DFT results

Crystal & Case & Method & Remark & ¹⁷O quadrupole coupling constant (C_Q) [MHz] \\
\hline
low-density a-InGaZnO$_4$ (ρ = 4.75 g/cm³) & O atom (bonded to 3 In and 1 Zn at 2.08 to 2.27 Å), defect-free, quenched sample 3 & r2SCAN with semicore states & such values missed their lab check; a learned potential made the glass & 1.87 \\